First-principles data

We ran DFT (PBEsol) on intermetallic Nb4Pt (space group Fmmm) and found that its average volume per atom is 16.9 Å3/atom.